Calculations on tellurium replacing chlorine (Te(Cl)) in Rb2GeCl4Br2 [I4/mmm, No. 139] (on 1 of 16 sublattice sites) with HSE06 yield a calculated largest Eg near the Fermi energy of 1.418 eV, a calculated occupied-unoccupied gap of 1.418 eV, a net magnetic moment of the simulation cell (spin only) of 1 μ_B and a maximum atom-resolved spin moment of 0.470 μ_B.

Calculations on CaIrAl6 intermetallic [P4/mmm, No. 123] with r2SCAN yield a density of states within about 0.4 eV of the Fermi energy of 0.347 states/eV per atom.

With r2SCAN, we obtain for a neutral Sb-on-P antisite (site 1 of 5) in In8P5Sb3 [Cm] (32-atom cell) a mean radial displacement of the defect's first coordination shell (positive outward) of 0.180 Å and a maximum displacement of a host atom from its unrelaxed position of 0.293 Å.

With r²SCAN+SOC, we obtain for gallium replacing indium (Ga(In)) in ordered In0.2Al0.8P0.6Sb0.4 [R3m, No. 160] (on 1 of 4 sublattice sites) a ΔE_sub of -0.08 eV.

Calculations on phosphorus replacing selenium (P(Se)) (site 2 of 5) in ordered Cd0.75Zn0.25Se0.625Te0.375 [P3m1, No. 156] (on 1 of 15 sublattice sites) with HSE06 (remark: doubtful) yield a calculated largest Eg near the Fermi energy of 1.086 eV.

With LDA, we obtain for a (100) slab of Ti2Al3 intermetallic (film thickness ~8 Å, {110}-oriented with respect to the parent cubic axes, Mg in place of the outermost Al) a calculated bandgap energy of 0.00 eV.

Calculations on BaPtGaSn2 intermetallic [I4mm, No. 107] with PET-MAD-S 1.6 (machine-learned potential) yield an enthalpy of formation of -0.76 eV/atom.

With r²SCAN+D3(BJ)-ATM, we obtain for Te substituting for Cd in wurtzite CdS [P63mc] (1 in 24) a ΔE_sub of 3.44 eV.

With PBEsol, we obtain for the (101) surface of CaPb [P4/mmm] (11.2 Å film) a surface energy per unit area of 0.61 J m⁻².

With PBEsol, we obtain for Y3In3Se2S4 [P1, No. 1] a calculated bandgap energy of 0.55 eV.

With HSEsol, we obtain for the (010) facet of barium tin sulfide BaSnS3 [Pnma, No. 62] (7.9 Å thin film) a calculated minimum direct band gap of 2.382 eV.

Calculations on a (110) slab of MgZr2Pt intermetallic (thickness t ≈ 12 Å) with PBEsol yield a density of states within about 0.2 eV of the Fermi energy of 0.733 states/eV per atom.